AgInSeS [I2_12_12_1] | GLLB-SC | theoretical band gap in GLLB-SC 1.12 eV